Simulation summary

Formula & Space group & Theory & net spin moment [μ_B/atom] \\
\hline
CsScF3 & P63/mmc & r²SCAN+rVV10 & 0.00 \\
AlZn$_{2}$TeCl$_{5}$ & P1 & r²SCAN+rVV10 & 0.00 \\
Mg$_{3}$Ag$_{12}$Hg$_{3}$Ga$_{2}$ & #155 & DFT-PBEsol & 0.00 \\
Li$_{3}$Be$_{2}$I$_{7}$ & #5 & DFT (r2SCAN) & 0.00 \\
LiInI & P-1 & DFT (r2SCAN) & 0.00 \\
La2O3 & Cmc21 & DFT (r2SCAN) & 0.00 \\
sodium triborate (NaB$_{3}$O$_{5}$) & #122 & r²SCAN+rVV10 & 0.00 \\
BaIn$_{2}$Br$_{4}$ & #122 & r²SCAN+rVV10 & 0.00 \\